Computed values

## orthorhombic ZrSe5 (Cmcm, No. 63)
rev-vdW-DF2 results
density: 5.13 g/cm³
energy above competing phases: 20 meV/atom
states at Fermi level: 0.01 per eV per atom